DFT results

We ran r²SCAN+rVV10 on Rb3TbSb2Te6 (No. 12) and found that its d_NN(Sb–Te) is 3.09 Å, its d_NN(Tb–Te) is 3.11 Å and its d_NN(Rb–Te) is 3.62 Å. We ran r²SCAN on BaMg2PtGa (I4mm) and found that its 5p orbital population per Ba atom (occupied states) is 6.0, its barium 5p band centre (filled states only, Fermi level at zero) is -13.60 eV, its 5d orbital population per Pt atom (occupied states) is 9.4, its platinum 5d band centre (filled states only, Fermi level at zero) is -3.05 eV, its 4s orbital population per Ga atom (occupied states) is 1.7 and its gallium 4s band centre (filled states only, Fermi level at zero) is -6.09 eV.